First-principles data

Q: What does r²SCAN give for Al2NP (space group P3m1) (at 3 GPa)?
A: The minimum optical phonon frequency ω_min at the Γ point (imaginary modes negative) is 68.98 1/cm.